Calculated properties

Meep, on r²SCAN run on ruthenium boride (RuB₃) in P6̄m2 finished: image contrast of the mask's dense lines = 99.0 %, reticle-induced offset in best focus between two pitches = 6.0 nm
Meep, on r²SCAN run on HfTa3Ir4Sn4 in P-43m finished: image contrast of the mask's dense lines = 91.9 %, reticle-induced offset in best focus between two pitches = 7.5 nm
Meep, on r²SCAN run on scandium tungsten molybdenum boride (ScWMoB₆) in Pbam finished: image contrast of the mask's dense lines = 97.2 %, reticle-induced offset in best focus between two pitches = 5.3 nm
Meep, on r²SCAN run on Th-Pt-In-Sn compound ThPt₁₅In₂Sn₂ in P2/m finished: image contrast of the mask's dense lines = 95.8 %, reticle-induced offset in best focus between two pitches = 5.3 nm
Meep, on r²SCAN run on TiTaB2 in Pmmm finished: image contrast of the mask's dense lines = 95.2 %, reticle-induced offset in best focus between two pitches = 5.9 nm
Meep, on r²SCAN run on zinc hafnium selenide (ZnHf₄Se₈) in F4̄3m finished: image contrast of the mask's dense lines = 96.9 %, reticle-induced offset in best focus between two pitches = 5.3 nm